DFT results

crystal, space group, system, functional, result
CaZn2GaSi, -, "(100) film, about 8 Å thick (on the ordered crystal's own axes)", PBEsol, work function 4.0 eV
PtLaSiGe, "Amm2, orthorhombic", -, r2SCAN, density 8.846 g/cm³; mean distance to the nearest neighbour 2.660 Å; lattice constant a 4.349 Å; lattice constant b 4.397 Å; lattice constant c 17.07 Å; mean distance from Si to its 3 nearest neighbours 2.481 Å
Zn2AuY3(110) surface, "P4/mmm, tetragonal", slab thickness = 10.0 Å, PBEsol, surface energy 1.2 J/m²
InGaN2, Pm, "Cd substituting for Ga (site 2 of 3), 1 in 6", r2SCAN, lattice constant a 5.829 Å; lattice constant b 3.393 Å; lattice constant c 8.382 Å; mean distance from the doped site to its 4 nearest neighbours 2.201 Å; change in volume per atom 2.896 %
CuPt-ordered InP0.5As0.5(11-20) surface, "R3m, rhombohedral", slab thickness = 6.3 Å, r2SCAN, mean distance to the nearest neighbour 2.561 Å; distance between the film's outermost nuclei 4.833 Å; shortest distance between two atoms 2.516 Å
Fe2CoSe4(010) surface, "C2/m, monoclinic", slab thickness = 6.9 Å, PBEsol, density of states within about 0.2 eV of the Fermi level 0.740 states/eV per atom; spin polarisation near the Fermi level -14.22 %; largest spin moment on one atom 1.677 μB
SnGe5, "P1, triclinic", "neutral V(Ge) center (site 5 of 10), 36-atom supercell", r2SCAN, mean outward shift of the defect site's first shell of neighbours -0.500 Å; largest shift of a host atom 1.960 Å
Sc4TiN5, I4/mmm, "neutral Ti vacancy, 50-atom cell, from the pure elements", PBEsol, defect formation energy 5.2 eV
AlGeSe, "C2/m, monoclinic", -, r2SCAN+D3(BJ), shear modulus (Hill average) 22.86 GPa; Young's modulus (Hill average) 56.92 GPa; Poisson's ratio (Hill average) 0.245
Rh3MgB, "Amm2, orthorhombic", -, r2SCAN, density of states within about 0.4 eV of the Fermi level 0.626 states/eV per atom
SrZnSn2, P21/m, "Ga substituting for Zn, 12.5% Ga", r2SCAN+SOC, density of states within about 0.4 eV of the Fermi level 0.247 states/eV per atom
Ba2AlNbO6 (barium aluminum niobate), "P4/mmm, tetragonal", "neutral V(Ba) center, 30-atom supercell", PBEsol, calculated widest gap near the Fermi level 0.633 eV; calculated gap between filled and empty levels 0.000 eV